Calculated properties

HfWO$_5$ (space group I4mm, no. 107) by PBEsol -> calculated smallest direct gap 1.478 eV
YAl$_3$O$_6$ (space group R3, no. 146), -2.4% uniaxial strain parallel to [0001] by HSE06@PBE -> calculated smallest direct gap 6.893 eV
HgAlGaSe$_4$ (space group I-4, no. 82) by HSEsol -> calculated smallest direct gap 2.185 eV
CdPbTe$_2$ (space group P-4m2, no. 115), lattice fixed to that of CdHgTe$_2$ by PBEsol -> calculated smallest direct gap 0.997 eV
beta-Ge3N4 (space group P63/m) by PBE -> calculated smallest direct gap 1.867 eV
matlockite-type BaFI (space group P4/nmm) by r²SCAN -> calculated smallest direct gap 4.529 eV
InGaAl8As10 (space group Cm) by HSE06@PBE -> calculated smallest direct gap 1.951 eV
Bi3SbSeTe5 (space group Cm) by PBE+D3(BJ) (remark: doubtful: the gap is so narrow that the bands may be crossed or inverted) -> calculated smallest direct gap 0.101 eV
Ti$_3$SiO$_8$ (space group Cmmm, no. 65) by HSE06 -> calculated smallest direct gap 3.109 eV
NaLiSO (space group P3m1, no. 156) by r²SCAN -> calculated smallest direct gap 0.564 eV
sphalerite (zinc monosulfide) by GW (G₀W₀@LDA) -> calculated smallest direct gap 3.390 eV; vs expt.: band gap = 3.84 eV (β, zincblende)
delafossite AgAlO2 (space group R-3m), -3.6% uniaxial strain along [0001], other dimensions held by PBEsol -> calculated smallest direct gap 2.744 eV
Cd2SeTe (space group P3m1), +1.5% biaxial strain in the (0001) plane by HSE06 -> calculated smallest direct gap 1.056 eV
Cd$_3$In$_2$GeO$_8$ (space group Cm, no. 8), +0.75% equibiaxial strain in (001) by PBE -> calculated smallest direct gap 0.464 eV
chalcopyrite zinc silicon diarsenide, (001)-plane biaxial strain: -3%, cell clamped out of plane by PBE0@PBE -> calculated smallest direct gap 2.459 eV; vs expt.: unstrained ZnSiAs2 (chalcopyrite, I-42d): smallest direct gap = 2.13 eV (298 K)
osmium sesquisilicide (space group P-4c2, no. 116) by r2SCAN+rVV10 -> calculated smallest direct gap 0.919 eV; vs expt.: Os2Si3 (orthorhombic, Pbcn): band gap = 2.3 eV